Simulation summary

optB88-vdW predicts that a (11$\bar{2}$0) slab of Ga$_{2}$NP in P3m1 (3.6 Å film) (remark: doubtful: it includes the strain energy of another functional's geometry) has a surface energy of 0.47 J/m2.

GGA-PBE gives a (11$\bar{2}$0) slab of ordered Mg$_{0.5}$Zn$_{0.5}$Te in P3m1 (8.9 Å film) a surface energy of 0.22 J/m2.

HSE gives Cd₃SSeTe in P3m1, no. 156 a calculated band gap of 0.81 eV.

DFT-LDA gives an atomically thin sheet of hafnium ditelluride in P$\bar{3}$m1 (2 layers) a density of states within about 0.2 eV of the Fermi level of 0.282 states/eV per atom.

r²SCAN+D3(BJ) predicts that an atomically thin sheet of 1T-titanium diselenide (2 layers) has a mean distance to the nearest neighbour of 2.548 Å, a height between the outermost atoms of 9.144 Å and a mean spacing of the layers of 6.088 Å.

r²SCAN gives an atomically thin sheet of tungsten ditelluride a work function of 4.61 eV.

HSE06@PBE gives an atomically thin sheet of calcium chloride in R$\bar{3}$m (5 layers) an electron affinity of 1.84 eV.

optB88-vdW predicts that an Ag-on-Ru substitution in orthorhombic ruthenium diboride (1 in 16) has a density of states within about 0.4 eV of the Fermi level of 0.279 states/eV per atom.

MACE-MPA-0 (machine-learned potential) predicts that ScIrSi3 in I4mm has an elastic constant C44 of 45.87 GPa.

GGA-PBE gives Cu2AlGaS4 in I-4 (remark: doubtful: it includes the strain energy of another functional's geometry) an energy of mixing from CuAlS2 and CuGaS2 in the I-42d structure of 1.362 meV/atom.

SCAN gives Bi$_{3}$SbSe$_{3}$Te$_{3}$ in Cm (remark: doubtful: the gap is so narrow that the bands may be crossed or inverted) a calculated band gap of 0.12 eV.

r²SCAN gives copper chromium disulfide in R3m a lattice constant a of 3.513 Å and a lattice constant c of 18.34 Å. As measured, CuCrS2 (R3m) has a = 3.483, c = 18.72 Å (rhombohedral).

GGA-PBEsol predicts that the (010) surface of LaYO3 in P21/m (5.6 Å film) has an electron affinity of 1.32 eV.

GGA-PBEsol gives a (10$\bar{1}$0) slab of Pb$_{3}$SeTe$_{2}$ in P$\bar{3}$m1 (15.5 Å film) an ionization energy of 4.57 eV.

rev-vdW-DF2 gives a neutral Mo antisite on the Se site (site 1 of 2) in ordered MoS$_{0.5}$SeTe$_{0.5}$ in P3m1 (24-atom cell) a mean outward shift of the defect site's first shell of neighbours of -0.129 Å and a largest shift of a host atom of 0.132 Å.

GGA-PBEsol predicts that ordered Sc$_{0.6}$Al$_{0.2}$In$_{0.2}$N in Cm has an energy of formation of -1.39 eV/atom.

GGA-PBE gives the (0001) surface of alpha-quartz SiO2 in P3221 (7.3 Å film) an ionization energy of 8.49 eV. As measured, SiO2 (amorphous) has an ionisation energy of 9.4 eV.

GGA-PBEsol predicts that a neutral Ge monovacancy (next to 1 Ge and 3 Si) in ordered Ge$_{0.375}$Si$_{0.625}$ in C2/c (32-atom cell, Si-rich) (remark: doubtful: it includes the strain energy of another functional's geometry) has a defect formation energy of 3.50 eV.

r²SCAN predicts that Al$_{4}$Cd$_{2}$S$_{7}$O in R3m has a density of 3.755 g/cm³, a mean distance to the nearest neighbour of 2.295 Å, a lattice constant a of 7.051 Å, a lattice constant c of 17.66 Å, a mean distance from O to its 4 nearest neighbours of 2.126 Å and a mean distance from S to its 4 nearest neighbours of 2.435 Å.

MACE-MPA-0 (machine-learned potential) predicts that a neutral Ga monovacancy in Ga$_{2}$La in Cmmm (under -2.4% of biaxial strain in the (11-20) plane, 24-atom cell, Ga-rich) has a defect formation energy of 1.55 eV.

PET-OMAD-S (machine-learned potential) gives a neutral Mg vacancy in MgAlB4 in Immm (24-atom cell, from the pure elements) a defect formation energy of 1.86 eV.

PBE+D3(BJ) gives Sn substituting for Sb in Ga2PSb in P3m1 (1 in 9) a density of states within about 0.4 eV of the Fermi level of 0.096 states/eV per atom.

GGA-PBEsol gives an Al-on-Ge substitution in rhombohedral germanium telluride (1 in 16) a substitution energy of -0.09 eV.

GGA-PBEsol predicts that Fe$_{3}$W$_{3}$Ge$_{2}$ in Pmmm has a net moment of 0.72 μB/atom.